DFT results

Task: estimate the r²SCAN result for Al_Rh× in BaRhAl6 in P4/mmm (32-atom cell).
Answer: average outward breathing displacement of the defect's nearest neighbours 0.155 Å and greatest distance moved by any host atom 0.156 Å

Task: estimate the r²SCAN result for Nb5W in Cmmm.
Answer: a 4.630 Å, unit-cell edge length b 13.97 Å and c-axis length 3.265 Å

Task: estimate the r²SCAN+D3(BJ) result for tritin tetroxide (Sn3O4) in P2_1/c.
Answer: a 8.158 Å, unit-cell edge length b 4.850 Å, c-axis length 5.755 Å and angle between the a and c axes of the conventional cell 94.82 deg

Q: What does HSE give for Co4Ni5 in I4/mmm (remark: doubtful: it includes the strain energy of another functional's geometry)?
A: The formation energy from the elements is -0.09 eV/atom.

Task: estimate the PET-OMat-S (machine-learned potential) result for Co2AgAl4 in R3m.
Answer: formation energy from the elements -0.07 eV/atom

Q: What does GGA-PBEsol give for a (100) slab of YAl3O6 (about 10 Å thick (on the ordered crystal's own axes), with In for the outermost Al)?
A: The nearest-neighbour separation between a substitutional atom and the host film is 1.927 Å.

Q: What does HSE give for Pt_Ir in A15 V3Ir in Pm-3n (12.5% Pt)?
A: The electronic density of states near the Fermi level (within about 0.4 eV) is 0.464 states/eV per atom.

Task: estimate the r²SCAN result for a (110) slab of L21 Zr2TiAl (7.2 Å film).
Answer: electronic density of states near the Fermi level (within about 0.2 eV) 0.769 states/eV per atom, spin polarisation near the Fermi level -15.52 % and largest local magnetic moment (spin contribution) 1.741 μ_B

Task: estimate the HSE result for a (110) slab of Hf4CN3 in P4/mmm (4.5 Å film).
Answer: calculated bandgap 0.00 eV

Task: estimate the WC result for the (001) surface of KBr3 in P-1 (21.0 Å film).
Answer: ionization potential (IP) 5.95 eV

Task: estimate the HSE result for a (101) film of Ba4CaZn (about 8 Å thick (on the ordered crystal's own axes), with Sr for the outermost Ba) (remark: doubtful: this k-mesh is coarse for a metal).
Answer: workfunction 2.41 eV

Q: What does PET-OMAD-S (machine-learned potential) give for Sc2GeTe in R3m (remark: without LO-TO splitting)?
A: The highest phonon wavenumber at q = 0 (without LO–TO splitting) is 260 1/cm.

Task: estimate the GGA-PBEsol result for a vanadium dopant on a Ti site (site 1 of 4) in Ti4ZnAl11 in P4mm (12.5% V).
Answer: electronic density of states near the Fermi level (within about 0.4 eV) 0.382 states/eV per atom

Q: What does optPBE-vdW give for the (10-11) surface of D019 Fe3Ge in P63/mmc (9.0 Å film)?
A: The electronic density of states near the Fermi level (within about 0.2 eV) is 0.893 states/eV per atom, the spin polarisation near the Fermi level is -23.05 % and the largest local magnetic moment (spin contribution) is 2.387 μ_B.

Task: estimate the GGA-PBEsol result for V_Ca× (next to 6 Ba and 6 Ca) in Ba4Ca5 in I4/mmm (27-atom cell).
Answer: electronic density of states near the Fermi level (within about 0.4 eV) 1.523 states/eV per atom

Q: What does HSE give for the (100) surface of SrSeO4 in Cmcm (11.2 Å film)?
A: The average nearest-neighbor distance is 1.783 Å, the distance between the top and bottom atomic planes of the slab is 10.03 Å and the shortest interatomic distance is 1.619 Å.